Relaxed structures from a DFT study of CCCCC adsorbed on Al/Cu-terminated η2-CuAl(001) (axes b < c < a)

They can include metastable forms and reference structures, such as a clean host or a free molecule. Learned potentials proposed many of the starting structures, and made any amorphous part.

A slab (Al60C5Cu55), relaxed in rev-vdW-DF2 with the first 80 atoms held:
120
Lattice="11.861 0 0 -5.7262 10.3872 0 0 0 27.5" pbc="T T F"
Al 3.222 1.439 6
Cu 5.719 1.651 6.026
Al -0.295 3.516 6
Cu 2.202 3.728 6.026
Al 8.048 5.594 6
Cu -1.315 5.806 6.026
Al 4.531 7.671 6
Cu 7.028 7.883 6.026
Al 1.013 9.749 6
Cu 3.511 9.961 6.026
Al 8.217 1.863 6.053
Al 4.699 3.94 6.053
Al 1.182 6.018 6.053
Al -2.335 8.095 6.053
Al 6.008 10.173 6.053
Cu 1.074 1.818 7.314
Cu 9.417 3.895 7.314
Cu 5.9 5.973 7.314
Cu 2.382 8.05 7.314
Cu -1.135 10.128 7.314
Cu 10.333 1.429 7.399
Cu 6.815 3.507 7.399
Cu 3.298 5.584 7.399
Cu -0.219 7.662 7.399
Cu -3.737 9.739 7.399
Al 5.745 1.694 8.638
Al 2.228 3.772 8.638
Al -1.29 5.849 8.638
Al 7.054 7.926 8.638
Al 3.536 10.004 8.638
Al 2.954 0.985 8.86
Al -0.563 3.063 8.86
Al 7.78 5.14 8.86
Al 4.263 7.217 8.86
Al 0.745 9.295 8.86
Al 0.163 0.276 9.083
Al 8.507 2.353 9.083
Al 4.989 4.431 9.083
Al 1.472 6.508 9.083
Al -2.046 8.586 9.083
Cu 7.436 0.541 10.321
Cu 3.919 2.618 10.321
Cu 0.401 4.696 10.321
Cu -3.116 6.773 10.321
Cu 5.227 8.851 10.321
Cu 4.834 0.152 10.406
Cu 1.317 2.229 10.406
Cu -2.201 4.307 10.406
Cu 6.143 6.384 10.406
Cu 2.625 8.462 10.406
Al 9.552 0.107 11.668
Cu 0.189 0.319 11.694
Al 2.686 0.531 11.72
Al 6.035 2.185 11.668
Cu 8.532 2.397 11.694
Al -0.832 2.608 11.72
Al 2.517 4.262 11.668
Cu 5.015 4.474 11.694
Al 7.512 4.686 11.72
Al -1 6.34 11.668
Cu 1.497 6.551 11.694
Al 3.995 6.763 11.72
Al -4.518 8.417 11.668
Cu -2.02 8.629 11.694
Al 0.477 8.841 11.72
Cu 7.404 0.486 12.982
Cu 3.886 2.564 12.982
Cu 0.369 4.641 12.982
Cu -3.148 6.718 12.982
Cu 5.195 8.796 12.982
Cu 4.802 0.097 13.067
Cu 1.284 2.175 13.067
Cu -2.233 4.252 13.067
Cu 6.111 6.33 13.067
Cu 2.593 8.407 13.067
Al 0.214 0.362 14.305
Al 8.557 2.44 14.305
Al 5.04 4.517 14.305
Al 1.523 6.595 14.305
Al -1.995 8.672 14.305
Al 5.798 1.759 14.522
Al 2.259 3.849 14.522
Al 7.094 7.995 14.492
Al -1.239 5.83 14.619
Al 3.495 10.039 14.619
Al 2.976 1.023 14.735
Al 7.782 5.131 14.678
Al 4.254 7.215 14.678
Al -0.492 3.122 14.769
Al 0.763 9.386 14.769
Cu -2.905 7.135 15.93
Cu 5.442 9.21 15.93
Cu 10.274 1.335 15.988
Cu -0.274 7.565 15.988
Cu -3.827 9.586 16.018
Cu 6.721 3.335 16.062
Cu 3.193 5.418 16.062
Cu 4.142 2.997 16.172
Cu 7.774 0.959 16.322
Cu 0.605 5.193 16.321
Al 5.416 5.153 17.106
Cu 7.891 5.268 17.129
Cu 4.321 7.377 17.129
Cu 2.973 1.017 17.25
Al 5.447 1.163 17.235
Al 8.921 3.073 17.16
Al 1.906 3.254 17.234
Al 1.902 7.219 17.16
Cu -0.546 3.297 17.291
Al 6.845 7.573 17.34
Cu 0.942 9.423 17.291
Al 0.378 0.78 17.469
Al -1.708 9.017 17.469
Al -1.545 5.935 17.724
Al 3.735 9.823 17.724
C -2.09 7.536 18.897
C 5.401 10.117 18.897
C -4.504 8.439 19.139
C -3.223 8.04 19.266
C 6.389 9.368 19.267

A slab (Al60C5Cu55), relaxed in rev-vdW-DF2 with the first 80 atoms held:
120
Lattice="11.861 0 0 -5.7262 10.3872 0 0 0 27.5" pbc="T T F"
Al 3.222 1.439 6
Cu 5.719 1.651 6.026
Al -0.295 3.516 6
Cu 2.202 3.728 6.026
Al 8.048 5.594 6
Cu -1.315 5.806 6.026
Al 4.531 7.671 6
Cu 7.028 7.883 6.026
Al 1.013 9.749 6
Cu 3.511 9.961 6.026
Al 8.217 1.863 6.053
Al 4.699 3.94 6.053
Al 1.182 6.018 6.053
Al -2.335 8.095 6.053
Al 6.008 10.173 6.053
Cu 1.074 1.818 7.314
Cu 9.417 3.895 7.314
Cu 5.9 5.973 7.314
Cu 2.382 8.05 7.314
Cu -1.135 10.128 7.314
Cu 10.333 1.429 7.399
Cu 6.815 3.507 7.399
Cu 3.298 5.584 7.399
Cu -0.219 7.662 7.399
Cu -3.737 9.739 7.399
Al 5.745 1.694 8.638
Al 2.228 3.772 8.638
Al -1.29 5.849 8.638
Al 7.054 7.926 8.638
Al 3.536 10.004 8.638
Al 2.954 0.985 8.86
Al -0.563 3.063 8.86
Al 7.78 5.14 8.86
Al 4.263 7.217 8.86
Al 0.745 9.295 8.86
Al 0.163 0.276 9.083
Al 8.507 2.353 9.083
Al 4.989 4.431 9.083
Al 1.472 6.508 9.083
Al -2.046 8.586 9.083
Cu 7.436 0.541 10.321
Cu 3.919 2.618 10.321
Cu 0.401 4.696 10.321
Cu -3.116 6.773 10.321
Cu 5.227 8.851 10.321
Cu 4.834 0.152 10.406
Cu 1.317 2.229 10.406
Cu -2.201 4.307 10.406
Cu 6.143 6.384 10.406
Cu 2.625 8.462 10.406
Al 9.552 0.107 11.668
Cu 0.189 0.319 11.694
Al 2.686 0.531 11.72
Al 6.035 2.185 11.668
Cu 8.532 2.397 11.694
Al -0.832 2.608 11.72
Al 2.517 4.262 11.668
Cu 5.015 4.474 11.694
Al 7.512 4.686 11.72
Al -1 6.34 11.668
Cu 1.497 6.551 11.694
Al 3.995 6.763 11.72
Al -4.518 8.417 11.668
Cu -2.02 8.629 11.694
Al 0.477 8.841 11.72
Cu 7.404 0.486 12.982
Cu 3.886 2.564 12.982
Cu 0.369 4.641 12.982
Cu -3.148 6.718 12.982
Cu 5.195 8.796 12.982
Cu 4.802 0.097 13.067
Cu 1.284 2.175 13.067
Cu -2.233 4.252 13.067
Cu 6.111 6.33 13.067
Cu 2.593 8.407 13.067
Al 0.214 0.362 14.305
Al 8.557 2.44 14.305
Al 5.04 4.517 14.305
Al 1.523 6.595 14.305
Al -1.995 8.672 14.305
Al 5.823 1.754 14.479
Al -1.228 5.921 14.522
Al 3.571 10.078 14.511
Al 2.221 3.824 14.551
Al 7.079 7.959 14.587
Al -0.571 3.121 14.741
Al 2.986 1.024 14.81
Al 7.815 5.186 14.77
Al 4.287 7.267 14.763
Al 0.768 9.349 14.756
Cu 4.119 2.952 15.972
Cu 3.223 5.419 16.045
Cu 10.228 1.294 16.055
Cu 6.729 3.342 16.054
Cu -0.282 7.517 16.08
Cu 5.493 9.281 16.143
Cu -3.791 9.627 16.129
Cu 7.713 0.959 16.173
Cu 0.672 5.141 16.226
Cu -2.851 7.205 16.152
Al 0.547 1.006 17.11
Al 8.901 3.09 17.136
Al 1.95 7.197 17.142
Al 5.537 1.291 17.244
Cu -0.492 3.22 17.246
Al 5.271 4.863 17.208
Al -1.599 9.264 17.185
Cu 7.789 5.342 17.277
Al -1.541 5.468 17.32
Cu 4.458 7.315 17.264
Cu 0.879 9.424 17.261
Al 3.356 9.592 17.311
Cu 3.072 1.119 17.465
Al 1.973 3.417 17.457
Al 7.004 7.831 17.483
C 6.172 6.355 18.394
C 3.166 2.547 18.858
C 5.502 5.498 19.202
C 3.92 3.466 19.343
C 4.803 4.447 19.455

A slab (Al60C5Cu55), relaxed in rev-vdW-DF2 with the first 80 atoms held:
120
Lattice="11.861 0 0 -5.7262 10.3872 0 0 0 27.5" pbc="T T F"
Al 3.222 1.439 6
Cu 5.719 1.651 6.026
Al -0.295 3.516 6
Cu 2.202 3.728 6.026
Al 8.048 5.594 6
Cu -1.315 5.806 6.026
Al 4.531 7.671 6
Cu 7.028 7.883 6.026
Al 1.013 9.749 6
Cu 3.511 9.961 6.026
Al 8.217 1.863 6.053
Al 4.699 3.94 6.053
Al 1.182 6.018 6.053
Al -2.335 8.095 6.053
Al 6.008 10.173 6.053
Cu 1.074 1.818 7.314
Cu 9.417 3.895 7.314
Cu 5.9 5.973 7.314
Cu 2.382 8.05 7.314
Cu -1.135 10.128 7.314
Cu 10.333 1.429 7.399
Cu 6.815 3.507 7.399
Cu 3.298 5.584 7.399
Cu -0.219 7.662 7.399
Cu -3.737 9.739 7.399
Al 5.745 1.694 8.638
Al 2.228 3.772 8.638
Al -1.29 5.849 8.638
Al 7.054 7.926 8.638
Al 3.536 10.004 8.638
Al 2.954 0.985 8.86
Al -0.563 3.063 8.86
Al 7.78 5.14 8.86
Al 4.263 7.217 8.86
Al 0.745 9.295 8.86
Al 0.163 0.276 9.083
Al 8.507 2.353 9.083
Al 4.989 4.431 9.083
Al 1.472 6.508 9.083
Al -2.046 8.586 9.083
Cu 7.436 0.541 10.321
Cu 3.919 2.618 10.321
Cu 0.401 4.696 10.321
Cu -3.116 6.773 10.321
Cu 5.227 8.851 10.321
Cu 4.834 0.152 10.406
Cu 1.317 2.229 10.406
Cu -2.201 4.307 10.406
Cu 6.143 6.384 10.406
Cu 2.625 8.462 10.406
Al 9.552 0.107 11.668
Cu 0.189 0.319 11.694
Al 2.686 0.531 11.72
Al 6.035 2.185 11.668
Cu 8.532 2.397 11.694
Al -0.832 2.608 11.72
Al 2.517 4.262 11.668
Cu 5.015 4.474 11.694
Al 7.512 4.686 11.72
Al -1 6.34 11.668
Cu 1.497 6.551 11.694
Al 3.995 6.763 11.72
Al -4.518 8.417 11.668
Cu -2.02 8.629 11.694
Al 0.477 8.841 11.72
Cu 7.404 0.486 12.982
Cu 3.886 2.564 12.982
Cu 0.369 4.641 12.982
Cu -3.148 6.718 12.982
Cu 5.195 8.796 12.982
Cu 4.802 0.097 13.067
Cu 1.284 2.175 13.067
Cu -2.233 4.252 13.067
Cu 6.111 6.33 13.067
Cu 2.593 8.407 13.067
Al 0.214 0.362 14.305
Al 8.557 2.44 14.305
Al 5.04 4.517 14.305
Al 1.523 6.595 14.305
Al -1.995 8.672 14.305
Al 5.772 1.759 14.523
Al 2.266 3.85 14.521
Al 3.58 10.083 14.537
Al -1.254 5.824 14.603
Al 7.051 7.995 14.553
Al 2.972 1.021 14.746
Al 7.775 5.138 14.673
Al 4.253 7.261 14.728
Al 0.784 9.362 14.723
Al -0.502 3.09 14.756
Cu -2.914 7.122 15.935
Cu -0.285 7.556 15.925
Cu 10.29 1.3 16.084
Cu 6.719 3.342 16.055
Cu 3.215 5.429 16.071
Cu 5.49 9.275 16.131
Cu -3.812 9.584 16.052
Cu 7.691 0.965 16.169
Cu 4.151 3.018 16.185
Cu 0.633 5.179 16.248
Al 8.922 3.069 17.142
Al 5.44 5.162 17.115
Cu 7.896 5.265 17.121
Al 1.873 7.206 17.133
Al 5.445 1.192 17.248
Al 1.92 3.268 17.23
Cu 4.36 7.37 17.21
Cu 0.828 9.419 17.218
Cu 3.01 1.023 17.252
Cu -0.539 3.315 17.261
Al 3.342 9.632 17.327
Al 6.886 7.597 17.505
Al -1.726 8.951 17.479
Al 0.409 0.9 17.635
Al -1.453 5.783 17.646
C -1.814 7.338 18.838
C -2.923 7.849 19.267
C -4.192 8.298 19.252
C 0.261 0.171 19.407
C -4.827 9.481 19.534

A slab (Al60C5Cu55), relaxed in rev-vdW-DF2 with the first 80 atoms held:
120
Lattice="11.861 0 0 -5.7262 10.3872 0 0 0 27.5" pbc="T T F"
Al 3.222 1.439 6
Cu 5.719 1.651 6.026
Al -0.295 3.516 6
Cu 2.202 3.728 6.026
Al 8.048 5.594 6
Cu -1.315 5.806 6.026
Al 4.531 7.671 6
Cu 7.028 7.883 6.026
Al 1.013 9.749 6
Cu 3.511 9.961 6.026
Al 8.217 1.863 6.053
Al 4.699 3.94 6.053
Al 1.182 6.018 6.053
Al -2.335 8.095 6.053
Al 6.008 10.173 6.053
Cu 1.074 1.818 7.314
Cu 9.417 3.895 7.314
Cu 5.9 5.973 7.314
Cu 2.382 8.05 7.314
Cu -1.135 10.128 7.314
Cu 10.333 1.429 7.399
Cu 6.815 3.507 7.399
Cu 3.298 5.584 7.399
Cu -0.219 7.662 7.399
Cu -3.737 9.739 7.399
Al 5.745 1.694 8.638
Al 2.228 3.772 8.638
Al -1.29 5.849 8.638
Al 7.054 7.926 8.638
Al 3.536 10.004 8.638
Al 2.954 0.985 8.86
Al -0.563 3.063 8.86
Al 7.78 5.14 8.86
Al 4.263 7.217 8.86
Al 0.745 9.295 8.86
Al 0.163 0.276 9.083
Al 8.507 2.353 9.083
Al 4.989 4.431 9.083
Al 1.472 6.508 9.083
Al -2.046 8.586 9.083
Cu 7.436 0.541 10.321
Cu 3.919 2.618 10.321
Cu 0.401 4.696 10.321
Cu -3.116 6.773 10.321
Cu 5.227 8.851 10.321
Cu 4.834 0.152 10.406
Cu 1.317 2.229 10.406
Cu -2.201 4.307 10.406
Cu 6.143 6.384 10.406
Cu 2.625 8.462 10.406
Al 9.552 0.107 11.668
Cu 0.189 0.319 11.694
Al 2.686 0.531 11.72
Al 6.035 2.185 11.668
Cu 8.532 2.397 11.694
Al -0.832 2.608 11.72
Al 2.517 4.262 11.668
Cu 5.015 4.474 11.694
Al 7.512 4.686 11.72
Al -1 6.34 11.668
Cu 1.497 6.551 11.694
Al 3.995 6.763 11.72
Al -4.518 8.417 11.668
Cu -2.02 8.629 11.694
Al 0.477 8.841 11.72
Cu 7.404 0.486 12.982
Cu 3.886 2.564 12.982
Cu 0.369 4.641 12.982
Cu -3.148 6.718 12.982
Cu 5.195 8.796 12.982
Cu 4.802 0.097 13.067
Cu 1.284 2.175 13.067
Cu -2.233 4.252 13.067
Cu 6.111 6.33 13.067
Cu 2.593 8.407 13.067
Al 0.214 0.362 14.305
Al 8.557 2.44 14.305
Al 5.04 4.517 14.305
Al 1.523 6.595 14.305
Al -1.995 8.672 14.305
Al 5.805 1.773 14.51
Al 2.269 3.84 14.535
Al -1.246 5.922 14.519
Al 7.1 7.954 14.536
Al 3.543 10.044 14.564
Al -0.531 3.099 14.747
Al 7.831 5.165 14.742
Al 0.733 9.351 14.718
Al 3.017 1.073 14.843
Al 4.278 7.264 14.795
Cu 5.473 9.23 16.014
Cu -3.784 9.603 15.954
Cu 10.238 1.274 16.057
Cu 6.717 3.375 16.069
Cu 3.208 5.438 16.092
Cu -0.338 7.533 16.065
Cu 7.71 0.98 16.178
Cu 4.164 3.028 16.237
Cu 0.652 5.128 16.171
Cu -2.865 7.214 16.151
Al 0.569 0.948 17.083
Al 8.917 3.056 17.128
Al 5.423 5.192 17.143
Al 1.867 7.259 17.085
Cu -0.48 3.201 17.244
Cu 7.877 5.295 17.235
Cu 0.81 9.452 17.207
Al 5.516 1.258 17.258
Al 1.987 3.369 17.323
Al -1.525 5.468 17.297
Cu 4.327 7.395 17.331
Cu 3.009 1.089 17.482
Al 6.906 7.585 17.45
Al -1.615 9.167 17.475
Al 3.24 9.712 17.527
C 4.312 8.917 18.922
C -2.739 9.917 18.883
C 6.878 8.668 19.192
C -3.847 9.37 19.238
C 5.537 8.838 19.268
